Simulation summary

Ti2SiN (P63/mmc, hexagonal) (temperature: 300) was studied in DFT (r2SCAN), where its four-phonon contribution to the total scattering rate of heat-carrying phonons at 300 K (BTE, r2SCAN) equals 4.0 % and its MFP below which phonons contribute 50% of κ_lat at 300 K (r²SCAN, BTE) equals 61.2 nm.
Ti2Nb3MoC6 (C2/m) was studied in DFT (r2SCAN), where its ρ_calc equals 7.00 g cm⁻³, its signed distance to the hull of all other phases (positive above) equals 44 meV/atom, its cohesive energy per atom equals 7.33 eV atom⁻¹ and its Fermi-level density of states equals 0.37 per eV per atom.
The (011) surface of HfTaZnGa4Ge (Pmm2) was studied in DFT (r2SCAN), where its γ_surf equals 1.51 J m⁻².
Within DFT (r2SCAN), scandium niobate (ScNbO4) (I41md, tetragonal) is found to have a bulk modulus B of 203 GPa.